First-principles data

Formula; Space group; Method; Remark; Formation energy from the elements [eV per atom]
Cu2PtNiAl4; Imma; optPBE-vdW; doubtful: it includes the strain energy of another functional's geometry; -0.50
Sc4AgNi2Cd; R-3m; BEEF-vdW; -; -0.30